At the r2SCAN meta-GGA level, monoclinic Zr₄BTe₄ (space group C2/m, No. 12) shows a R(450 nm) of 38 %, a R(550 nm) of 41 %, a R(633 nm) of 41 % and a R(650 nm) of 41 %.
At the r2SCAN meta-GGA level, Y3NiAl3Sn2 (space group P-62m) shows a R(450 nm) of 50 %, a R(550 nm) of 48 %, a R(633 nm) of 50 % and a R(650 nm) of 50 %.